Calculated properties

HgInTeI in #156, +0.8% isotropic strain within the (0001) plane | MGGAC | hole mass (harmonic mean over directions) 0.409 m_e
PbSrSTe in #160 | PET-MAD-S 1.6+D3(BJ) (machine-learned potential) | formation energy -1.44 eV/atom
Sc2Si4O11 in P-1, at 3 GPa | GW (G₀W₀@HSE06) | calculated band gap 7.70 eV
Co₆AgAl₂ in #69 | PET-OMat-S (machine-learned potential) | formation energy -0.07 eV/atom
NbS₂ in #187 | rev-vdW-DF2 | volume 19.0 Å³/atom
C₂N₂O₆S₂ in #15, at 6 GPa | HSE06+D3(BJ) | calculated smallest direct gap 5.287 eV
AgCo₄ in #87, -3% isotropic strain within the (001) plane | PBEsol | strain normal to the (001) plane 3.967 %
Ba2Sr4N3H3 in C2/m, +1% biaxial strain in the (010) plane | r2SCAN (remark: doubtful) | hole mass (harmonic mean over directions) 2.059 m_e
Ta₄Rh₄As₃P in #6 | r2SCAN | density 12.80 g/cm³ | mean distance to the nearest neighbour 2.457 Å | lattice constant a 6.420 Å | lattice constant b 3.809 Å | lattice constant c 7.378 Å | β of the conventional cell 90.23 °
RhSbSe₄ in #12 | rVV10 | volume 24.5 Å³/atom
MnNi₅Cu₂ in #139, at 12 GPa | PBEsol | change in volume -5.463 %
Li₇Cu in #69 | vdW-DF2 | volume 17.1 Å³/atom